First-principles data

Task: estimate the HSE result for a neutral Sc interstitial in NaScPb2O6 in R3 (30-atom cell).
Answer: calculated largest spacing between adjacent energy levels near the Fermi level 1.200 eV and calculated HOMO-LUMO gap 0.000 eV

Q: What does rVV10 give for a neutral O interstitial in V2ReMoS8 in Pmm2 (24-atom cell, from the pure elements)?
A: The defect formation energy is 1.4 eV.

Q: What does HISS give for a (100) slab of intermetallic Sc₂In₃ in P4/m (17.7 Å thick layer) (remark: doubtful: it includes the strain energy of another functional's geometry)?
A: The specific surface energy is 1.1 J/m2.

Task: estimate the HSE result for a (010) slab of potassium gold selenide (KAuSe) in Cmcm (8.1 Å thick layer).
Answer: mean nearest-neighbour distance 2.727 Å, z_max − z_min of the slab's atomic positions 7.744 Å and min. internuclear distance 2.422 Å

Task: estimate the GGA-PBEsol result for indium gallium antimonide (In₂Ga₃Sb₅) in I-4m2.
Answer: calculated HOMO-LUMO gap 0.000 eV

Task: estimate the r²SCAN result for a (001) slab of magnesium yttrium fluoride (MgY₂F₈) in C2/m (4.3 Å thick layer).
Answer: conduction band minimum below the vacuum level 1.7 eV

Q: What does HSE give for the (100) surface of InGaPSb in Pmm2 (18.9 Å film)?
A: The calculated E_g^dir is 0.998 eV.

Task: estimate the LDA result for the (100) surface of ScNbSi in P4/nmm (9.6 Å film).
Answer: DOS near E_F (about ±0.2 eV) 1.152 states/eV per atom

Q: What does MACE-MPA-0 (machine-learned potential) give for a W_Ta center (site 2 of 2) in C₃Si₂Ta in Cm (substitution level 1/6)?
A: The substitutional energy is 0.7 eV.

Task: estimate the HSE12s result for intermetallic PdAu₄Ag₃ in I4/mmm.
Answer: calculated bandgap energy 0.0 eV

Q: What does Stillinger-Weber (force field) give for Cd₄SSeTe₃Zn in Cm?
A: The shear sound speed (polycrystalline) is 2.068 km s⁻¹ and the θ_D^el is 222.5 K.

Q: What does r2SCAN+SOC give for a neutral Ga-on-Au antisite in BaAu2Ga2 in I4/mmm (25-atom cell)?
A: The DOS near E_F (about ±0.4 eV) is 0.453 states/eV per atom.

Q: What does GGA-PBEsol give for a (11-20) slab of GaHSiSr in P3m1 (4.2 Å thick layer)?
A: The specific surface energy is 0.9 J/m2.

Q: What does r²SCAN give for Ta3NbCo8 in P3m1 (remark: doubtful: the cell isn't fully relaxed)?
A: The DOS near E_F (about ±0.4 eV) is 1.222 states/eV per atom, the spin polarization P close to the Fermi level is -15.60 % and the largest atomic spin magnetic moment is 1.738 μB.

Q: What does mBEEF give for a Pt_Pd center in titanium palladium telluride (TiPdTe₄) in P-3m1 (substitution level 1/4) (remark: doubtful: it includes the strain energy of another functional's geometry)?
A: The substitutional energy is -0.3 eV.

Task: estimate the OFR2 result for BeS₂Se₂Zn₃ in Cmm2.
Answer: average volume per atom 19 Å^3/atom

Task: estimate the r²SCAN result for a film with its surfaces parallel to the (100) planes of strontium silver gallium sulfide (SrAg₂GaS₄) (around 10 Å in thickness, indices relative to the ordered structure's axes, outermost S exchanged for Se).
Answer: work function φ 6.2 eV

Q: What does SevenNet-l3i5 (machine-learned potential) give for Rh4Ni in I4/m?
A: The bulk modulus is 261 GPa.

Task: estimate the GAM result for a Vac_W× center in intermetallic W₂Ir₉Pt in P4/mmm (cell size N_atoms = 48).
Answer: DOS near E_F (about ±0.4 eV) 0.824 states/eV per atom

Q: What does r²SCAN give for a Ti_Al× center in gamma titanium aluminide (cell size N_atoms = 32)?
A: The mean outward relaxation of the nearest neighbours around the defect is -0.011 Å and the largest displacement of a host atom is 0.025 Å.

Q: What does AM05 give for a Vac_Zr× center (4-fold site) in zirconium germanide (Zr₃Ge) in P1 (cell size N_atoms = 32)?
A: The DOS near E_F (about ±0.4 eV) is 1.038 states/eV per atom.

Task: estimate the r²SCAN result for a F_S center (site 1 of 3) in strontium hafnium sulfide (Sr₂Hf₃S₈) in C2/m (substitution level 1/16).
Answer: calculated largest spacing between adjacent energy levels near the Fermi level 2.109 eV and calculated HOMO-LUMO gap 0.000 eV

Task: estimate the HSE result for a Vac_O× center (site 1 of 5) in yttrium tantalum niobium oxide (Y₆TaNbO₁₄) in C2/m (cell size N_atoms = 44).
Answer: calculated largest spacing between adjacent energy levels near the Fermi level 2.768 eV and calculated HOMO-LUMO gap 1.852 eV

Task: estimate the r²SCAN result for Rb substituting for Sr in Sr2AlNbO6 in Fm-3m (1 in 8).
Answer: calculated largest spacing between adjacent energy levels near the Fermi level 3.526 eV and calculated HOMO-LUMO gap 0.000 eV

Q: What does r²SCAN give for intermetallic Ba₈Pd₃Cu in R-3m?
A: The unit-cell edge length a is 9.266 Å and the lattice constant c is 22.77 Å.

As measured, Zn3P2 (P42/nmc) has a formation enthalpy of -159.1 kJ/mol (298 K).
Q: What does LDA give for tetragonal zinc phosphide (remark: doubtful: it includes the strain energy of another functional's geometry)?
A: The formation energy per atom is -0.1 eV per atom.

Q: What does GGA-PBEsol give for a (11-20) slab of intermetallic Sr₃Ni₃Ga₄ in R3m (10.3 Å thick layer)?
A: The DOS near E_F (about ±0.2 eV) is 0.734 states/eV per atom.

Q: What does r²SCAN give for an O_N center (site 4 of 5) in AsGa₃In₃N₅ in Cm (substitution level 1/15)?
A: The DOS near E_F (about ±0.4 eV) is 0.050 states/eV per atom.

Q: What does HSE12s give for a (100) slab of InPS₂Se₂ in C2 (5.9 Å thick layer)?
A: The conduction band minimum below the vacuum level is 4.4 eV.

Q: What does HSE give for tantalum tungsten molybdenum nitride (TaW₃Mo₂N₆) in Cm?
A: The DOS near E_F (about ±0.4 eV) is 0.399 states/eV per atom.

Q: What does mBEEF give for Mo₂NbSe₅Te₃Ti in Pm (remark: doubtful: it includes the strain energy of another functional's geometry)?
A: The formation energy per atom is -0.6 eV per atom.

Task: estimate the rev-vdW-DF2 result for a Ba_Sr center in orthorhombic perovskite strontium hafnate in Pnma (substitution level 1/8) (remark: doubtful: it includes the strain energy of another functional's geometry).
Answer: substitutional energy 0.2 eV